Relaxed structures from a DFT study of an ordered monolayer of the carboxylic acid C12H22O2 (R-COOH → RCOO* + H*, R = undec-10-enyl, H* on a surface anion) on bare α-Al2O3(0001)

They can include metastable forms, forms that only their symmetry keeps from distorting, and reference structures, such as a clean host or a free molecule. Many lattices were held, and may come from another functional. Learned potentials proposed many of the starting structures, and made any amorphous part.

A slab (24 Al, 24 C, 44 H and 40 O atoms), relaxed in rev-vdW-DF2 with the first 15 atoms held:
132
Lattice="1.7966 12.4468 0 -4.4914 1.5559 0 0 0 42" pbc="T T F"
Al -4.49 1.556 1
Al -0.897 4.668 1
Al -1.796 9.335 1
O -1.574 0.59 1.137
O -3.192 2.625 1.137
O -0.621 3.009 1.137
O -2.472 5.258 1.137
O 0.401 5.737 1.137
O -1.519 7.677 1.137
O 1.121 8.369 1.137
O -0.498 10.404 1.137
O -2.417 12.344 1.137
Al -3.592 4.149 2.002
Al 0.001 7.261 2.002
Al -0.897 11.929 2.002
Al -1.795 2.07 2.315
Al -2.694 6.739 2.293
Al 0.898 9.861 2.295
O -0.21 1.62 3.321
O -2.196 3.667 3.322
O -3.865 5.604 3.319
O -1.116 6.275 3.286
O -3.1 8.326 3.279
O -0.295 8.711 3.269
O -2.017 10.972 3.286
O 0.509 11.456 3.304
O -1.178 13.382 3.31
Al -1.809 9.348 4.143
Al -0.897 4.663 4.205
Al -2.686 13.998 4.217
Al -0.011 7.276 4.595
Al -0.893 11.928 4.648
Al -3.582 4.131 4.665
O -1.539 7.844 5.443
O -3.184 9.79 5.433
O -0.659 10.265 5.441
O -1.403 0.491 5.544
O -0.603 3.243 5.511
O 0.142 5.668 5.523
O -2.407 12.572 5.543
O -3.357 2.491 5.561
O -2.261 5.178 5.551
Al -2.796 6.774 6.312
Al -1.735 2.111 6.489
Al 0.9 9.829 6.456
Al -1.748 9.268 6.694
Al 1.741 12.424 6.845
Al -0.865 4.673 6.892
O -2.222 10.779 7.518
O -3.751 5.778 7.625
O -2.817 8.115 7.604
O -0.257 8.873 7.596
O -0.376 1.535 7.687
O -2.028 3.555 7.682
O 0.62 11.306 7.718
O -1.219 13.444 7.899
Al -3.592 4.149 8.246
O -0.957 6.212 8.174
Al 0.402 7.471 8.334
Al -0.974 11.655 8.295
H -1.837 6.514 8.501
H -2.951 1.537 8.769
O 1.162 8.161 9.89
O -1.56 11.177 9.997
O -3.395 4.244 10.053
O -2.831 2.066 10.257
C -2.67 10.675 10.422
C -2.846 3.24 10.687
H 0.856 10.717 11.341
H -1.259 4.187 11.67
H -0.608 8.675 11.737
C 1.272 9.745 11.679
C -2.143 3.597 11.981
H -1.243 1.653 12.138
H -3.33 8.545 12.305
H -2.363 11.557 12.325
C 0.215 8.937 12.425
H -2.786 4.292 12.553
H -3.7 1.507 12.832
C -1.721 2.388 12.81
C 0.768 7.671 13.084
H -0.225 9.586 13.204
H -1.143 6.671 13.302
C -2.886 1.725 13.548
H -0.957 2.697 13.544
H -0.363 12.136 13.511
H -2.86 9.497 13.724
H 0.622 4.965 13.802
C -0.269 6.932 13.93
H -3.306 2.44 14.285
C -0.677 12.886 14.265
C 0.283 5.669 14.59
H -2.68 12.098 14.565
H -0.651 7.616 14.714
H -1.572 0.635 14.877
H -1.634 4.719 14.922
H -1.056 10.248 15.125
H -3.303 7.481 15.175
C -1.767 12.294 15.16
H 0.184 3.004 15.344
C -0.722 4.964 15.501
C -1.335 11.014 15.876
H -2.065 13.049 15.915
C -0.167 3.691 16.139
H 1.168 8.668 16.23
H -1.049 5.661 16.298
H -2.095 2.749 16.422
H -0.415 11.213 16.459
H -0.336 1.005 16.731
H -3.762 5.494 16.738
H -1.707 8.387 16.8
C -2.403 10.441 16.807
C -1.184 2.96 17.015
C -1.943 9.179 17.537
C -0.64 1.644 17.586
H -2.688 11.211 17.553
H -1.509 3.619 17.843
H 0.565 6.857 18.027
H -0.84 13.221 17.981
H -0.997 9.393 18.071
H -4.214 3.385 18.173
C -1.637 0.898 18.422
C -2.976 8.647 18.541
H 0.321 4.62 19.019
C -2.493 7.445 19.296
H -3.2 9.461 19.261
C -3.172 6.304 19.447
C 0.398 12.835 19.634
H -1.499 7.536 19.754
H -2.764 5.466 20.019
H -0.42 0.493 20.112
H -0.372 12.298 20.191

A slab (16 Al, 12 C, 22 H and 26 O atoms), relaxed in rev-vdW-DF2 with the first 10 atoms held:
76
Lattice="2.6948 7.7793 0 -4.4914 1.5559 0 0 0 42" pbc="T T F"
Al -4.49 1.556 1
Al -0.897 4.668 1
O -1.574 0.59 1.137
O -3.192 2.625 1.137
O -0.621 3.009 1.137
O -2.472 5.258 1.137
O 0.401 5.737 1.137
O -1.519 7.677 1.137
Al -3.592 4.149 2.002
Al 0.001 7.261 2.002
Al -1.795 2.076 2.302
Al 1.797 5.186 2.301
O -0.217 1.623 3.304
O -2.194 3.676 3.295
O 0.618 4.048 3.309
O -1.117 6.287 3.302
O 1.405 6.778 3.294
O -0.283 8.709 3.295
Al -0.902 4.668 4.193
Al -1.789 9.33 4.191
Al 0.898 2.603 4.644
Al 0.001 7.254 4.61
O -3.35 2.523 5.493
O -0.646 3.24 5.499
O -2.289 5.136 5.549
O 0.226 5.649 5.515
O -1.501 7.883 5.523
O 1.31 8.251 5.487
Al -1.775 2.048 6.425
Al 1.798 5.19 6.537
Al -4.465 1.598 6.8
Al -0.882 4.686 6.788
O -0.369 1.608 7.582
O -2.938 1.178 7.666
O 0.62 4.257 7.655
O -1.291 6.198 7.701
O 1.601 6.706 7.694
O -2.039 3.585 7.828
Al 0.01 7.284 7.86
Al 0.818 2.667 8.28
H -1.714 3.104 8.699
O -1.537 2.414 10.09
O 0.71 2.556 10.061
C -0.422 2.179 10.602
H 1.825 7.264 10.912
H -3.611 1.355 10.954
C 2.644 7.659 11.543
C -0.31 1.367 11.861
H -2.26 6.454 12.026
H -0.519 6.775 12.084
H -1.243 1.469 12.437
H 0.529 1.754 12.461
C -1.465 6.913 12.646
C -1.742 8.405 12.834
H -1.854 4.197 13.293
H -0.12 4.535 13.37
H 1.817 6.971 13.421
H -0.939 8.84 13.463
C -1.077 4.695 13.907
C -1.373 6.192 13.993
H -2.326 6.339 14.54
H -0.592 6.679 14.61
H -1.534 2.035 14.65
H 0.205 2.351 14.677
C -0.735 2.533 15.232
C -1.005 4.035 15.288
H -1.956 4.218 15.828
H -0.216 4.529 15.887
H -3.892 1.689 15.998
C -0.347 0.395 16.494
C -0.638 1.861 16.61
H 1.807 6.14 16.763
C 1.541 7.191 16.902
H -1.576 2.014 17.173
H 0.166 2.357 17.188
H 0.587 7.403 17.395
